Computed values

formula, symmetry, system, theory, result
Heusler HfCo2Ga, -, -, LDA, DOS within ~0.4 eV of EF 0.676 states/eV per atom; spin polarization near the Fermi level 15.20 %; largest on-site spin moment 0.422 Bohr magnetons
hexagonal SrPt6Ga4, P-6m2, "Hg at the Ga position (9-fold site), 1 in every 12 substituted", r2SCAN, DOS within ~0.4 eV of EF 0.324 states/eV per atom
Ca2Ag5Zn2, P4/mmm, "Au substituting for Zn, 1 in 8", r2SCAN+SOC, DOS within ~0.4 eV of EF 0.365 states/eV per atom
hexagonal Ba2Ag3HgGa6, P-6m2, -, PBEsol, DOS within ~0.4 eV of EF 0.366 states/eV per atom; polycrystalline shear modulus in the Voigt-Reuss-Hill approximation 27.09 GPa; Hill Young's modulus EH 70.92 GPa; highest Γ-point phonon frequency of the simulation cell 200.3 1/cm; polycrystalline Poisson's ratio ν (Hill average) 0.309; polycrystalline longitudinal sound velocity 3.522 km/s
tetragonal AuAg2, I4/mmm, -, HSE06, DOS within ~0.4 eV of EF 0.246 states/eV per atom
cubic HfCoNiZn, F-43m, -, r2SCAN, DOS within ~0.4 eV of EF 0.671 states/eV per atom
orthorhombic Sc4Sb3Te, Cmmm, "Y at the Sc position (next to 5 Sb and 1 Te), 1 in every 16 substituted", r2SCAN, DOS within ~0.4 eV of EF 0.341 states/eV per atom
cubic LaMnAl3, Pm-3m, -, HSE06, DOS within ~0.4 eV of EF 0.254 states/eV per atom
hexagonal Sc3Rh2In3, P-62m, -, r2SCAN-L, DOS within ~0.4 eV of EF 0.620 states/eV per atom
hexagonal Ta5CN4, P-6m2, -, TPSS, DOS within ~0.4 eV of EF 0.318 states/eV per atom
Nb3Ir, Pm-3n, -, AM05, DOS within ~0.4 eV of EF 0.759 states/eV per atom
E-phase TiNiSi, -, "neutral Si vacancy defect, 24-atom host supercell", PBEsol, DOS within ~0.4 eV of EF 0.694 states/eV per atom